Calculated properties

Q: What does rev-vdW-DF2 give for SiIN(C(CH3)(NCH(CH3)2))(CH(CH3)2) adsorbed on Ni-terminated δ-Ni2Si(100) (axes b < a < c)?
A: The q_ads (Bader) is 0.27 e, the work function change upon adsorption at one adsorbate per 1.57 nm² is -1.05 eV and the ω_max of the adsorbate (harmonic) is 3146 cm⁻¹.

Task: estimate the r2SCAN+rVV10 on rescaled rev-vdW-DF2 geometries result for Pt in place of one Al atom 5.5 Å below the Al-terminated γ-TiAl(110) surface (indices of the four-atom cell) (remark: the same calculation in rev-vdW-DF2 missed its lab check on pure metals; the slab may have a lower magnetic state).
Answer: substitution energy of Pt for Al relative to bulk Pt and bulk Al -1.19 eV

Q: What does a collision-limit estimate on PBE0-D3(BJ) give for the gas-phase reaction Fe(iPr-fmd)2 → Fe(iPr-fmd) + iPr-fmd (iPr-fmd: N,N'-diisopropylformamidinato) (remark: not checked against measurements; a ground state's spin is unsure)?
A: The log10 of the upper limit to the high-pressure-limit rate constant (s⁻¹) at 200 °C is -26.9, the log10 of the upper limit to the high-pressure-limit rate constant (s⁻¹) at 300 °C is -18.5 and the log10 of the upper limit to the high-pressure-limit rate constant (s⁻¹) at 400 °C is -12.7.

Q: What does r2SCAN+rVV10 give for Ce-doped antipolar orthorhombic Pbca ZrO2 with 6.25% of the cation sites occupied by Ce (εxx = εyy = -3% referred to the polar phase's (111) plane, this phase's own lowest-energy orientation, one SQS realization, Zr30Ce2O64)?
A: The average QTAIM atomic charge of Ce is 2.40 e, the average QTAIM atomic charge of Zr is 2.68 e and the average QTAIM atomic charge of O is -1.33 e.

Q: What does CCSD(T)//ωB97X-D3(BJ) give for the gas-phase dissociative electron attachment e⁻ + BMe2I → BMe2 + I⁻ (remark: not checked against measurements)?
A: The thermodynamic threshold (T = 0 K) is 0.72 eV.

Q: What does r2SCAN-D4//ωB97X-D3(BJ) give for the Sn(NH2)2⁻ + NH2 channel of dissociative attachment to Sn(NH2)3 in the gas phase (remark: not checked against measurements)?
A: The thermodynamic threshold (T = 0 K) is 1.09 eV.

Q: What does ωB97M-V/SMD//B3LYP-D4 give for the oxidation of the Si-H bond in the SiGe cluster model Si(GeH3)2F-H by aqueous peracetic acid (extra explicit H2O: 3, etchant: 1 mol/L, reaction type: multistep oxidation) (remark: this method missed its lab check)?
A: The ΔEel(separated reactants → reactant complex) is -36.3 kJ/mol, the electronic energy of the first saddle point (Si–O bond making with 2 H transfers) relative to the separated-reactant asymptote is -8.3 kJ/mol, the adduct-intermediate electronic energy measured from the reactants at infinite separation is -16.4 kJ/mol, the electronic energy of the second transition state relative to the separated reactants (H-O forms, Si-H breaks, O-O breaks and H transfer) is 41.4 kJ/mol and the electronic energy of the exit-channel complex relative to the separated-reactant asymptote is -487.3 kJ/mol.

Q: What does transition-state theory on rev-vdW-DF2//r2SCAN+rVV10 give for tetrakis(dimethylamido)hafnium adsorbed on a full inhibitor layer of HCOOH (bound by HCOOH + OH* → CHO2* + H2O; 4.1 per nm²) on amorphous SiO2 surface with an OH density of 4.1 nm⁻² (10 Pa gas pressure, 1.45 nm² cell) (remark: not checked against measurements; one patch of a glass that a learned potential made; the slab has a lower form; with estimated vibrations)?
A: The base-10 logarithm of the equilibrium fractional coverage of the intact adsorbate at 250 °C, without reactions is -12.8.

Q: What does hybrid DFT (HSE06) give for Zr_Ge in ordered GeSe0.75S0.25 (space group P-1) (chemically ordered alloy, 2i position bonded to 1 sulfur and 2 selenium atoms at 2.53 Å on average, referenced to the pure elemental phases) (remark: a lower state may be missing; a hybrid suits this metal reservoir poorly; not checked against measurements)?
A: The formation energy with the Fermi level at midgap is -1.79 eV, the stable charge state q at midgap EF is 1 e, the defect formation energy at the valence band maximum (q = +2) is -3.05 eV, the defect formation energy at the valence band maximum (q = +1) is -2.52 eV and the defect formation energy at the valence band maximum (q = 0) is -1.32 eV.

Task: estimate the rev-vdW-DF2 result for Ru(CH2C(CH)CH2)(C6H6) on Ru(0001).
Answer: shortest bond between an Ru atom of the adsorbate and an Ru atom of the surface 2.61 angstrom, shortest C–Ru bond length between adsorbate and surface 2.07 angstrom, length of the longest Ru-C bond within the adsorbed species 2.29 angstrom, maximum C–C bond distance in the adsorbate 1.48 angstrom and C–H bond length in the adsorbate 1.14 angstrom

Q: What does ωB97M-V/SMD//B3LYP-D4 give for the aqueous oxidation of the Si-H bond of SiH(SiH3)2-H (a cluster model of silicon) by H2O2 with NH3 (nonconcerted oxidation, 3 additional explicit H₂O, 1 M preformed etchant complex) (remark: this method missed its lab check)?
A: The complexation free energy at 25 °C (reactant complex minus separated reactants) is 27.0 kJ/mol, the first transition-state free energy referenced to the reactants at infinite separation (silicon–oxygen bond formation, 25 °C) is 60.5 kJ/mol, the Gibbs energy of the addition intermediate at 25 °C measured from the isolated reactants is 55.0 kJ/mol, the Gibbs energy at 25 °C of the 2nd TS (forming bond H–O, breaking bonds Si–H and O–O) minus that of the separated reactants is 112.9 kJ/mol and the Gibbs free energy change from the separated reactants to the product complex at 25 °C is -378.5 kJ/mol.

Task: estimate the LAK + Landauer transport result for the Σ3 (22-1)/(001)[1-10] asymmetric tilt grain boundary in bcc Nb (remark: the same calculation in r2SCAN missed its lab check).
Answer: specific resistance 0.530 fΩ m², mean reflection coefficient for electrons arriving from the (22-1) grain 49.1 %, mean reflection coefficient for electrons arriving from the (001) grain 50.6 % and Landauer conductance per unit area 0.9402 ×10¹⁵ S/m²

Q: What does r2SCAN+rVV10 give for the reaction B-O + NH3 → B-NH2 + H-O of one molecule with one B-O bond in BSG oxide with a 4:15 B-to-Si atomic ratio (simulation cell Si30B8O72) (local environment of one typical 1.36 Å bond: 3 O around the attacked B, 1 B and 1 Si around the departing O, with a 145° bond angle at the latter) (remark: the glass is a bond-switching model)?
A: The calculated Γ-point band gap of the cell before the molecule is introduced is 6.21 eV, the calculated Γ-point electronic gap of the cell in the initial state (molecule in place, not yet reacted) is 5.80 eV, the calculated HOMO–LUMO gap of the transition-state cell at Γ is 5.42 eV and the calculated zone-center band gap of the reacted supercell is 5.62 eV.

Task: estimate the r2SCAN on HSE06 geometries result for the (Pt_Si–O_i) defect complex in elemental silicon (charge +1, spin 1/2, about Cs symmetry, nucleus: Pt with 4 Si at 2.33 to 2.37 Å, part of the defect and with the most spin) (remark: transition-metal guests' couplings missed their lab check; probably depends on the cell's size; much of the isotropic part may be the PAW potential's error; the orbital term is left out, and may be large; in a test radical the isotropic part was over 25% off the all-electron value).
Answer: average of the three principal values of the ¹⁹⁵Pt hyperfine tensor -357 MHz

Q: What does rev-vdW-DF2 give for C interstitial inside the layer of free-standing monolayer 1T-SnS2?
A: The most stable charge state for EF at midgap is 1 e.

Task: estimate the harmonic transition-state theory on RPBE//rev-vdW-DF2 result for the H-loss step CNH* → CN* + H* on the ScSi(010) slab (Sc/Si-terminated, bulk cell edges c < a < b) (remark: the program warned about an electronic state).
Answer: log10 of the reverse rate coefficient in s⁻¹ per surface site at 300 °C, for unit coverages of the reacting species -2.1

Task: estimate the CCSD(T)//PBE0-D3(BJ) result for the gas-phase reaction CoCl2 + NH3 → CoCl(NH2) + HCl (remark: not checked against measurements; a large T1 diagnostic).
Answer: enthalpy change of the reaction at 298 K 101.4 kJ/mol

Task: estimate the DFT (r2SCAN) result for the coincidence interface of Ir(111) with bcc Ta(110) (6:5 surface unit cells, twist angle 19.5°, in-plane strain in Ta of 0.8% and -1.3%) (remark: this method missed its lab check; an idealized interface).
Answer: Wad 5.70 J/m2

Q: What does PBE0-D3(BJ)/SMD//B3LYP-D4 with 12 explicit outer waters give for the aqueous half-reaction [Fe(CN)5(H2O)]²⁻ + e⁻ ⇌ [Fe(CN)5(H2O)]³⁻ (ligand, in any protonation state: cyanide) (remark: the method's mean absolute error on like measurements is 0.19 V; a species may have a lower form)?
A: The E⁰ vs. standard hydrogen electrode is 0.38 V.

Q: What does RPBE give for diffusion of the Si self-interstitial along the coincidence interface of B20 CoSi(001) with Ti-terminated TiN(111) (6:15 coincidence cell, rotation angle 0°, TiN strained by 1.5% and -2.4%) (remark: the same calculation in r2SCAN missed its lab check; an idealized interface; not relaxed in its magnetic state; the defect's lowest form includes an antisite, and might come apart; the interface was relaxed in a higher electronic state)?
A: The migration barrier along the easiest direction, referenced to bulk is 1.11 eV and the migration barrier in the easiest direction minus the bulk's, plus the segregation energy is -3.19 eV.

Q: What does r2SCAN+rVV10 give for a freestanding (110)-oriented monoclinic HfO2 (P21/c) thin film with a thickness of 8 cation layers (under -1.5% biaxial strain, clean surfaces) (remark: not checked against measurements; the k-mesh can miss a band edge)?
A: The ionisation potential averaged over the two faces is 6.02 eV, the E_vac − E_CBM averaged over both faces is 1.74 eV and the calculated E_gap (counting any surface states) is 4.28 eV.

Task: estimate the r2SCAN+rVV10//rev-vdW-DF2 result for the reaction IrH(PF3)4(g) + 9/4 O2(g) → Ir(s) + 4 POF3(g) + 1/2 H2O(g) (remark: this method missed its lab check, putting depositions too far uphill).
Answer: reaction energy (electronic) -10.71 eV, ΔG_rxn (200 °C, each gas at 1 bar) -11.32 eV, ΔG_rxn (300 °C, each gas at 1 bar) -11.46 eV and ΔG_rxn (400 °C, each gas at 1 bar) -11.59 eV

Task: estimate the HISS result for an O vacancy close to the interface between Al2O3 and 4H-SiC(0001) (0.8 Å into the amorphous Al2O3 from interface 1, the Si face, (0001), of 4H-SiC against Al2O3, at a site bonded to 1 Al + 1 Si) (remark: one site in one model; shallow levels aren't counted; includes a wider rearrangement of the stack; a lower structure may be missing).
Answer: equilibrium defect charge at EF − EV = 0, referenced to the 4H-SiC valence band 2 e and q at EF = E_CBM (4H-SiC) 0.00 e

Task: estimate the RPBE//rev-vdW-DF2 result for the reaction CC(O)C(O)O* → CCO* + CO2* on Cu(111).
Answer: activation energy (Ea) relative to the adsorbed reactant state 0.06 eV